DFT results

Within DFT (r2SCAN), Ga2 Nb1 Zn1 (P4/mmm) is found to have a resistivity–mean free path product along the worst axis of 11.9 ×10⁻¹⁶ Ω m².

Within DFT (r2SCAN), Ag2 Al9 Ca3 (Immm) is found to have a closest Al–Al contact distance of 2.65 Å, a nearest-neighbour Ag–Al distance of 2.68 Å and a nearest-neighbour Ca–Al distance of 3.16 Å.

Within r2SCAN+U, O30 Ti7 W6 (P1) is found to have a d(log moment)/d(log volume) of 0.06 and a bulk modulus (K) of 92.5 GPa.

Within r2SCAN+U, Cl8 Na2 Pb1 U1 (P2/m) is found to have a nearest-neighbour U–Cl distance of 2.64 Å, a nearest-neighbour Na–Cl distance of 2.71 Å and a nearest-neighbour Pb–Cl distance of 2.77 Å.

Co1 O6 Ta2 (P321) was studied in r2SCAN+U, where its modulus of rigidity equals 105 GPa, its Young's modulus of elasticity equals 272 GPa, its Poisson's ratio ν equals 0.30, its density ρ equals 8.58 g/cc, its bulk modulus (K) equals 222 GPa and its A^U equals 0.18.

Na6NiF8 (Fm-3m) was studied in r2SCAN+U, where its ΔE_hull equals 0.0 meV/atom and its density ρ equals 3.03 g/cc.

Cd1 Cs1 La1 Se3 (Cmcm) was studied in r2SCAN+rVV10, where its Cs 5p orbital occupancy per atom equals 6.0, its centre of gravity of the occupied Cs 5p states with respect to the top of the valence band equals -7.62 eV, its La 5d orbital occupancy per atom equals 1.8, its La 4f orbital occupancy per atom equals 0.2, its centre of gravity of the occupied La 4f states with respect to the top of the valence band equals -0.67 eV and its Cd 4d orbital occupancy per atom equals 10.

Within r2SCAN+rVV10, Cl6 Cu1 Sr2 (P2₁/c) is found to have a density of states effective mass for electrons of 10 m_e, an effective DOS N_c (T = 300 K) of 7.9e+20 per cm³, a separation between the lowest conduction band and the next one of the same spin of 0.00 eV, an energy of the opposite-spin conduction band minimum above the CBM of 4.29 eV, an effective mass of holes of 12 m_e and a hole DOS effective mass of 5.5 m_e.

Ca1 La2 N1 (P-3m1) was studied in r2SCAN+rVV10, where its volume equals 29.9 Å³/atom.

C₁₀H₂₁NO₃ (P2₁) was studied in r2SCAN+rVV10, where its density of states effective mass for electrons equals 2.1 m_e, its effective DOS N_c (T = 300 K) equals 7.5e+19 per cm³, its CB1–CB2 separation equals 0.48 eV, its hole DOS effective mass equals 21 m_e, its effective density of states in the valence band at 300 K equals 2.4e+21 per cm³ and its ΔE(VB1–VB2) equals 0.00 eV.

C6H5BrN2 (P21/c) was studied in hybrid DFT (HSE06), where its computed E_g (direct) equals 2.67 eV and its computed band gap in the presence of spin-orbit coupling equals 2.60 eV.

Mo8 V3 (C2/m) was studied in DFT (r2SCAN), where its real permittivity ε′ at 633 nm equals -0.27 and its imaginary permittivity ε″ at 633 nm equals 28.

Bi1 K1 O12 P4 (P2₁) was studied in r2SCAN + spin-orbit coupling, where its VB spin splitting equals 6 meV, its SOC-induced conduction-band spin splitting equals 200 meV and its spin-splitting parameter α of the conduction band equals 0.83 eV Å.

Within r2SCAN+rVV10, As2 Ge1 Te4 (Pnma) is found to have an E_form of 0.00 eV atom⁻¹.

Ag2 Ca2 Mg1 (P4/mbm) was studied in DFT (r2SCAN), where its interband ε_2 at 3 eV equals 3.1 and its interband ε_2 at 5 eV equals 2.6.

Within DFT (r2SCAN), B1 N3 Ti6 (P2₁/m) is found to have an interband ε_2 at 0.5 eV of 72, an interband ε_2 at 0.75 eV of 43, an interband ε_2 at 1 eV of 33, an interband ε_2 at 1.25 eV of 27, an interband ε_2 at 1.5 eV of 23 and an interband ε_2 at 2 eV of 18.

La2 Pt1 Te1 (R3m) was studied in r2SCAN+rVV10, where its mean Bader charge on lanthanum atoms equals 1.56 e, its mean Bader charge on platinum atoms equals -1.85 e and its mean Bader charge on tellurium atoms equals -1.27 e.

CaNiAs (I41md) was studied in DFT (r2SCAN), where its real permittivity ε′ at 633 nm equals -7.1 and its imaginary permittivity ε″ at 633 nm equals 13.

Sc2MgGaN (P4/mmm) was studied in DFT (r2SCAN), where its color coordinate L* equals 73, its colour parameter a* equals -2, its b* (CIELAB color) equals -2 and its C*_ab equals 2.

Within DFT (r2SCAN), Ag2 Au8 Mn1 (C2/m) is found to have a modulus of rigidity of 30.4 GPa, a Young's modulus of elasticity of 85.0 GPa, a Poisson's ratio ν of 0.40, a density ρ of 16.1 g/cc, a bulk modulus (K) of 139 GPa and an A^U of 0.70.

Ag1 Ga4 Pd3 Sr2 (P-4m2) was studied in DFT (r2SCAN), where its Pd 4d orbital occupancy per atom equals 9.4, its barycentre of the filled part of the Pd 4d band referenced to the Fermi energy equals -3.31 eV, its Ag 4d orbital occupancy per atom equals 9.7, its barycentre of the filled part of the Ag 4d band referenced to the Fermi energy equals -5.44 eV, its Ga 4s orbital occupancy per atom equals 1.4 and its barycentre of the filled part of the Ga 4s band referenced to the Fermi energy equals -6.37 eV.

Within DFT (r2SCAN), Cu6 Ge1 Zn2 (P-1) is found to have a color coordinate L* of 87, a colour parameter a* of 2, a b* (CIELAB color) of 7 and a C*_ab of 7.

Hf3Co2Zn (P4/mmm) was studied in DFT (r2SCAN), where its resistivity–mean free path product along the worst axis equals 165 ×10⁻¹⁶ Ω m².

Within DFT (r2SCAN), As2 Ca1 Pd1 (Cmcm) is found to have a density of electronic states at ε_F of 0.33 per eV per atom.

C4 La3 Rh1 (C2/m) was studied in DFT (r2SCAN), where its unscreened free-carrier plasma energy ħω_p equals 2.16 eV, its unscreened plasma energy (minimum over polarisation directions) equals 1.84 eV, its lowest bulk plasmon energy equals 12.99 eV, its Q_LSP (−ε′/ε″) at 633 nm equals 0.29, its total solar absorptance of an opaque surface equals 49 % and its visible transmittance T_vis at a film thickness of 10 nm equals 47 %.

Within DFT (r2SCAN), Fe4 Mg1 Nb1 (F-43m) is found to have an unscreened free-carrier plasma energy ħω_p of 3.04 eV, a lowest bulk plasmon energy of 16.72 eV, a total solar absorptance of an opaque surface of 40 %, a visible transmittance T_vis at a film thickness of 10 nm of 19 % and a ⟨ε_2^inter⟩ (800–2500 nm) of 50.

Cu1 Na1 Se5 Zr2 (Cmcm) was studied in r2SCAN shifted to the HSE06 gap, where its computed absorption onset energy minus bandgap equals 0.35 eV, its direct optical absorption onset E_onset at 10 μm⁻¹ equals 2.18 eV, its linear absorption coefficient (direct transitions, 589 nm) equals 9.8 per μm and its photovoltaic efficiency limit of a 0.5 μm film from direct optical transitions equals 23.0 %.

C2 Ga2 Nb1 Ti3 (P3m1) was studied in DFT (r2SCAN), where its elastic modulus c11 equals 329 GPa, its elastic modulus c12 equals 80.7 GPa, its elastic modulus c13 equals 87.0 GPa, its elastic modulus c33 equals 288 GPa, its elastic modulus c44 equals 120 GPa and its elastic modulus c14 equals -4.7 GPa.

Within r2SCAN + spin-orbit coupling, C1 Co6 Zr2 (Fm-3m) is found to have a m_orb(Zr) for M ∥ a of -0.003 μ_B and a m_orb(Co) for M ∥ a of 0.012 μ_B.

Within DFT (r2SCAN), Fr3 O4 Pt1 (I4/mmm) is found to have a net magnetic moment μ of 0.00 Bohr magnetons per atom.

Within DFT (r2SCAN), HfTiBiAs (P-6m2) is found to have an absolute value of the nuclear quadrupole coupling constant of titanium of 6.93 MHz, a highest-frequency Ti NQR line of 1.49 MHz, an arsenic electric field gradient (V_zz) of 1.45 ×10²¹ V/m², an EFG asymmetry parameter η at the As site of 0.00, an absolute value of the nuclear quadrupole coupling constant of arsenic of 10.9 MHz and a highest-frequency As NQR line of 5.45 MHz.

Co1 Ir9 Rh2 (P4/mmm) was studied in DFT (r2SCAN), where its modulus of rigidity equals 208 GPa, its Young's modulus of elasticity equals 518 GPa, its Poisson's ratio ν equals 0.25, its density ρ equals 19.9 g/cc, its bulk modulus (K) equals 342 GPa and its A^U equals 0.22.